ScZrIn$_2$ (100) in P4/mmm, top layer a half layer of In, then ScZr by r²SCAN → tensile surface stress τ averaged over in-plane directions 0.7 N/m